DFT results

crystal & symmetry & system & theory & remark & result \\
\hline
TiN & Fm$\bar{3}$m & ordered alloy formed by replacing 1 out of every 8 N atoms with C, neutral Ti8N7C cell of symmetry Fm-3m, in tension along [100], other stresses relaxed & r2SCAN meta-GGA & - & transverse strain (along [010], at 1% tensile strain) -0.2 %; transverse strain (along [010], at 2.5% tensile strain) -0.4 %; transverse strain (along [010], at 5% tensile strain) -0.8 %; transverse strain (along [010], at 7.5% tensile strain) -1.2 %; transverse strain (along [010], at 10% tensile strain) -1.5 %; transverse strain (along [010], at 12.5% tensile strain) -1.9 % \\
ZrN & Fm-3m & in tension along [211], other stresses relaxed & r2SCAN meta-GGA & - & transverse strain (perpendicular to the load and to [01-1], at 1% tensile strain) -0.3 %; transverse strain (perpendicular to the load and to [01-1], at 2.5% tensile strain) -0.8 %; transverse strain (perpendicular to the load and to [01-1], at 5% tensile strain) -1.5 %; transverse strain (perpendicular to the load and to [01-1], at 7.5% tensile strain) -2.1 %; transverse strain (perpendicular to the load and to [01-1], at 10% tensile strain) -2.7 %; transverse strain (perpendicular to the load and to [01-1], at 12.5% tensile strain) -3.3 % \\
Pd$_2$Si & P$\bar{6}$2m & Fe2P-type structure, in tension along [10-10], other stresses relaxed & r2SCAN meta-GGA & - & transverse strain (along [-12-10], at 1% tensile strain) -0.3 %; transverse strain (along [-12-10], at 2.5% tensile strain) -0.7 % \\
W & Im$\bar{3}$m & ordered alloy formed by replacing 1 out of every 16 W atoms with Ge, neutral W15Ge cell of symmetry Pm-3m, in tension along [100], other stresses relaxed & r2SCAN meta-GGA & - & transverse strain (along [010], at 15% tensile strain) -4.8 %; transverse strain (along [010], at 16.2% tensile strain) -5.3 %; transverse strain (along [010], at 17.5% tensile strain) -5.8 % \\
NaCl & Fm$\bar{3}$m & in tension along [111], other stresses relaxed & r2SCAN meta-GGA & past the first instability in r2SCAN & transverse strain (perpendicular to the load and to [1-10], at 37.5% tensile strain) -2.5 %; transverse strain (perpendicular to the load and to [1-10], at 40% tensile strain) -2.2 %; transverse strain (perpendicular to the load and to [1-10], at 42.5% tensile strain) -1.8 %; transverse strain (perpendicular to the load and to [1-10], at 45% tensile strain) -1.3 %; transverse strain (perpendicular to the load and to [1-10], at 47.5% tensile strain) -0.7 %; transverse strain (perpendicular to the load and to [1-10], at 50% tensile strain) -0.2 % \\
CaO & Fm$\bar{3}$m & in tension along [110], other stresses relaxed & r2SCAN meta-GGA & - & transverse strain (perpendicular to the load and to [001], at 15% tensile strain) -1.5 % \\
RuSi & Pm-3m & in compression along [111], other stresses relaxed & r2SCAN meta-GGA & past the first instability in r2SCAN & transverse strain (perpendicular to the load and to [1-10], at 12% compressive strain) 4.4 %; transverse strain (perpendicular to the load and to [1-10], at 14% compressive strain) 5.1 %; transverse strain (perpendicular to the load and to [1-10], at 16% compressive strain) 5.8 %; transverse strain (perpendicular to the load and to [1-10], at 18% compressive strain) 6.5 %; transverse strain (perpendicular to the load and to [1-10], at 20% compressive strain) 7.3 %; transverse strain (perpendicular to the load and to [1-10], at 22% compressive strain) 8.1 % \\
Ti$_5$Si$_3$ & P6$_3$/mcm & Mn5Si3-type structure, in tension along [0001], other stresses relaxed & r2SCAN meta-GGA & run without spin, though a magnetic state lies lower at the highest stress; past the first instability in r2SCAN & transverse strain (along [2-1-10], at 10% tensile strain) -1.2 %; transverse strain (along [2-1-10], at 12.5% tensile strain) -1.4 %; transverse strain (along [2-1-10], at 15% tensile strain) -1.7 %; transverse strain (along [2-1-10], at 17.5% tensile strain) -2.1 %; transverse strain (along [2-1-10], at 20% tensile strain) -2.4 %; transverse strain (along [2-1-10], at 22.5% tensile strain) -2.9 % \\
Al$_3$Ta & I4/mmm & D022 structure, under a constant hydrostatic pressure of 4 GPa, in tension along [001], other stresses relaxed, stress and strain counted from the hydrostatic state & r2SCAN meta-GGA & - & transverse strain (along [100], at 15% tensile strain) -1.5 % \\
CdS & F$\bar{4}$3m & in tension along [111], other stresses relaxed & r2SCAN meta-GGA & - & transverse strain (along [1-10], at 15% tensile strain) -3.5 %; transverse strain (along [1-10], at 16.7% tensile strain) -3.5 %; transverse strain (along [1-10], at 17.5% tensile strain) -3.4 %; transverse strain (along [1-10], at 18.1% tensile strain) -3.3 %; transverse strain (along [1-10], at 18.8% tensile strain) -3.1 %; transverse strain (along [1-10], at 20% tensile strain) -2.6 % \\
Ga$_2$O$_3$ & R$\bar{3}$c & corundum-type structure, in tension along [2-1-10], other stresses relaxed & r2SCAN meta-GGA & - & transverse strain (along [01-10], at 1% tensile strain) -0.4 %; transverse strain (along [01-10], at 2.5% tensile strain) -0.9 %; transverse strain (along [01-10], at 5% tensile strain) -1.7 %; transverse strain (along [01-10], at 7.5% tensile strain) -2.3 %; transverse strain (along [01-10], at 10% tensile strain) -2.8 % \\
InP & F$\bar{4}$3m & ordered alloy formed by replacing 1 out of every 8 In atoms with Mg, neutral In7MgP8 cell of symmetry F-43m, in tension along [111], other stresses relaxed & r2SCAN meta-GGA & - & transverse strain (perpendicular to the load and to [1-10], at 15% tensile strain) -2.8 %; transverse strain (perpendicular to the load and to [1-10], at 16.6% tensile strain) -2.8 %; transverse strain (perpendicular to the load and to [1-10], at 17.5% tensile strain) -2.8 %; transverse strain (perpendicular to the load and to [1-10], at 18.1% tensile strain) -2.8 %; transverse strain (perpendicular to the load and to [1-10], at 18.8% tensile strain) -2.7 %; transverse strain (perpendicular to the load and to [1-10], at 20% tensile strain) -2.3 % \\
WC & P$\bar{6}$m2 & WC-type structure, in tension along [0001], other stresses relaxed & r2SCAN meta-GGA & - & transverse strain (perpendicular to the load and to [2-1-10], at 1% tensile strain) -0.2 %; transverse strain (perpendicular to the load and to [2-1-10], at 2.5% tensile strain) -0.4 %; transverse strain (perpendicular to the load and to [2-1-10], at 5% tensile strain) -0.8 %; transverse strain (perpendicular to the load and to [2-1-10], at 7.5% tensile strain) -1.1 %; transverse strain (perpendicular to the load and to [2-1-10], at 10% tensile strain) -1.5 %; transverse strain (perpendicular to the load and to [2-1-10], at 12.5% tensile strain) -1.8 % \\
SnAu & P6$_3$/mmc & NiAs-type structure, in tension along [0001], other stresses relaxed & r2SCAN meta-GGA & - & transverse strain (along [2-1-10], at 1% tensile strain) -0.3 %; transverse strain (along [2-1-10], at 2.5% tensile strain) -0.8 %; transverse strain (along [2-1-10], at 5% tensile strain) -1.7 %; transverse strain (along [2-1-10], at 6.2% tensile strain) -2.2 %; transverse strain (along [2-1-10], at 6.6% tensile strain) -2.3 %; transverse strain (along [2-1-10], at 7.5% tensile strain) -2.7 % \\
AlSb & F$\bar{4}$3m & in tension along [111], other stresses relaxed & r2SCAN meta-GGA & - & transverse strain (perpendicular to the load and to [1-10], at 1% tensile strain) -0.2 %; transverse strain (perpendicular to the load and to [1-10], at 2.5% tensile strain) -0.5 %; transverse strain (perpendicular to the load and to [1-10], at 5% tensile strain) -0.9 %; transverse strain (perpendicular to the load and to [1-10], at 7.5% tensile strain) -1.2 %; transverse strain (perpendicular to the load and to [1-10], at 10% tensile strain) -1.5 %; transverse strain (perpendicular to the load and to [1-10], at 12.5% tensile strain) -1.7 % \\
TaSi$_2$ & P6$_2$22 & C40 structure, in tension along [2-1-10], other stresses relaxed & r2SCAN meta-GGA & - & transverse strain (along [0001], at 15% tensile strain) -2.3 %; transverse strain (along [0001], at 17.5% tensile strain) -2.9 %; transverse strain (along [0001], at 20% tensile strain) -3.6 %; transverse strain (along [0001], at 22.5% tensile strain) -4.4 % \\
GaN & P6$_3$mc & ordered alloy formed by replacing 1 out of every 8 Ga atoms with Sc, wurtzite structure, neutral Ga7ScN8 cell of symmetry P3m1, in tension along [0001], other stresses relaxed & r2SCAN meta-GGA & - & transverse strain (perpendicular to the load and to [2-1-10], at 12.9% tensile strain) -1.9 %; transverse strain (perpendicular to the load and to [2-1-10], at 13.3% tensile strain) -1.9 %; transverse strain (perpendicular to the load and to [2-1-10], at 15% tensile strain) -1.8 % \\
BaF$_2$ & Fm$\bar{3}$m & fluorite-type structure, in tension along [100], other stresses relaxed & r2SCAN meta-GGA & past the first instability in r2SCAN & transverse strain (along [010], at 32.5% tensile strain) -6.0 %; transverse strain (along [010], at 35% tensile strain) -5.9 %; transverse strain (along [010], at 37.5% tensile strain) -5.6 %; transverse strain (along [010], at 40% tensile strain) -5.2 %; transverse strain (along [010], at 42.5% tensile strain) -4.8 %; transverse strain (along [010], at 45% tensile strain) -4.3 % \\
Rh$_2$Si & Pnma & Co2Si-type structure, axes b < a < c, in tension along [010], other stresses relaxed & r2SCAN meta-GGA & - & transverse strain (perpendicular to the load and to [100], at 1% tensile strain) -0.2 %; transverse strain (perpendicular to the load and to [100], at 2.5% tensile strain) -0.6 %; transverse strain (perpendicular to the load and to [100], at 5% tensile strain) -1.3 %; transverse strain (perpendicular to the load and to [100], at 7.5% tensile strain) -2.0 %; transverse strain (perpendicular to the load and to [100], at 10% tensile strain) -2.8 % \\
Ni3Si & Pm-3m & L12 structure, in tension along [110], other stresses relaxed & r2SCAN meta-GGA & past the first instability in r2SCAN & transverse strain (perpendicular to the load and to [001], at 5% tensile strain) -0.3 %; transverse strain (perpendicular to the load and to [001], at 7.5% tensile strain) -0.5 %; transverse strain (perpendicular to the load and to [001], at 8.1% tensile strain) -0.5 %; transverse strain (perpendicular to the load and to [001], at 8.8% tensile strain) -0.5 %; transverse strain (perpendicular to the load and to [001], at 9.3% tensile strain) -0.6 %; transverse strain (perpendicular to the load and to [001], at 10% tensile strain) -0.5 % \\
Ru & P63/mmc & ordered alloy with In on 1 of 16 Ru sites, neutral Ru15In cell of symmetry P-6m2, in tension along [0001], other stresses relaxed & r2SCAN meta-GGA & run without spin, though a magnetic state lies lower at the highest stress & transverse strain (along [2-1-10], at 15% tensile strain) -2.8 %; transverse strain (along [2-1-10], at 17.5% tensile strain) -3.2 % \\
InAs & F$\bar{4}$3m & in tension along [210], other stresses relaxed & r2SCAN meta-GGA & - & transverse strain (along [001], at 15% tensile strain) -8.0 %; transverse strain (along [001], at 17.5% tensile strain) -9.8 %; transverse strain (along [001], at 20% tensile strain) -11.8 %; transverse strain (along [001], at 22.5% tensile strain) -14.2 %; transverse strain (along [001], at 24% tensile strain) -16.0 %; transverse strain (along [001], at 25% tensile strain) -17.2 % \\
Al$_3$Ir & P6$_3$/mmc & Na3As-type structure, in tension along [2-1-10], other stresses relaxed & r2SCAN meta-GGA & past the first instability in r2SCAN & transverse strain (perpendicular to the load and to [0001], at 20% tensile strain) -5.2 %; transverse strain (perpendicular to the load and to [0001], at 22.5% tensile strain) -5.4 %; transverse strain (perpendicular to the load and to [0001], at 25% tensile strain) -5.6 %; transverse strain (perpendicular to the load and to [0001], at 27.5% tensile strain) -5.7 % \\
PtSi & Pnma & MnP-type structure, axes b < a < c, in tension along [010], other stresses relaxed & r2SCAN meta-GGA & in r2SCAN the structure is unstable, or nearly so, even before it's strained & transverse strain (along [100], at 15% tensile strain) -2.1 %; transverse strain (along [100], at 16.2% tensile strain) -2.1 %; transverse strain (along [100], at 17.5% tensile strain) -1.7 % \\